First-principles data

r2SCAN on HSE06 geometries run on corundum (Al2O3), Cr_Al center, -2 charge state, S = 5/2, symmetry close to C3 finished: net spin on all the Al atoms = 0.09 electrons, net spin on all the Cr atoms = 4.33 electrons, net spin on all the O atoms = 0.58 electrons
r2SCAN on HSE06 geometries run on rutile TiO2 in P42/mnm, Al on Ti's site next to Ga on Ti's site, charge -1, spin 1/2, about C1 symmetry (remark: this charge is never the stable one) finished: net spin on all the Al atoms = -0.01 electrons, net spin on all the Ga atoms = -0.01 electrons, net spin on all the O atoms = 1.06 electrons, net spin on all the Ti atoms = -0.05 electrons
r2SCAN on HSE06 geometries run on HfO2 in Pca21, Al on Hf's site next to Al on Hf's site, charge -1, spin 1/2, about C1 symmetry (remark: this charge is never the stable one; the electron may be partly the host's own) finished: net spin on all the Al atoms = -0.01 electrons, net spin on all the Hf atoms = -0.01 electrons, net spin on all the O atoms = 1.02 electrons
HSE06 run on wurtzite AlN in No. 186, O_N-C_N associate, -1 charge state, S = 1/2, symmetry close to Cs (remark: this charge is never the stable one) finished: net spin on all the Al atoms = 0.60 electrons, net spin on all the C atoms = 0.00 electrons, net spin on all the N atoms = 0.29 electrons, net spin on all the O atoms = 0.10 electrons
r2SCAN on HSE06 geometries run on Si2N2O in Cmc21, Al on Si's site next to P on Si's site, charge -1, spin 1/2, about C1 symmetry (remark: this charge is never the stable one) finished: net spin on all the Al atoms = 0.00 electrons, net spin on all the N atoms = 0.30 electrons, net spin on all the O atoms = 0.21 electrons, net spin on all the P atoms = 0.44 electrons, net spin on all the Si atoms = 0.05 electrons
r2SCAN on HSE06 geometries run on Ge-I, S_Ge-Al_Ge associate, expt. lattice, charge state 0, total spin 1/2, point group ≈ C3v (remark: the cell is far too small for this state; sensitive to the k-mesh) finished: net spin on all the Al atoms = 0.01 electrons, net spin on all the Ge atoms = 0.93 electrons, net spin on all the S atoms = 0.06 electrons